First-principles data

Q: What does r²SCAN give for Zn₂NbTi₅ [I4/mmm]?
A: The average Bader volume per Ti atom is 13.4 Å³, the average Bader volume per Nb atom is 24.8 Å³ and the average Bader volume per Zn atom is 20.0 Å³.

Experiment gives BeTe (F-43m) a refractive index of 2.65 (at 589 nm). Experiment gives BeTe (zinc blende, F-43m) an electronic permittivity of 7 (298 K, infrared reflection).
Q: What does r²SCAN+rVV10 shifted to the HSE06 gap give for beryllium telluride [R3̄m]?
A: The refractive index n (λ → ∞) is 2.58, the high-frequency relative permittivity is 6.68, the index of refraction n for 589 nm light is 2.73, the birefringence Δn at long wavelengths is 0.044, the birefringence (λ = 589 nm) is 0.058 and the direct absorption edge (α = 1 μm⁻¹) is 3.91 eV.

Task: estimate the r²SCAN result for K5V3O10 [P41212].
Answer: shear modulus of elasticity 16.5 GPa, E 42.3 GPa, Poisson's ratio ν 0.29, mass density 2.72 g/cm3, bulk modulus 32.8 GPa and elastic anisotropy index Aᵁ 0.05

Task: estimate the r²SCAN+rVV10 shifted to the HSE06 gap result for C₆H₃N₃O₉ [P2₁].
Answer: refractive index (589 nm, 5° from c) 1.69, refractive index along the b axis at 589 nm 2.12 and refractive index n for 589 nm light polarised nearly normal to the b–c plane 2.25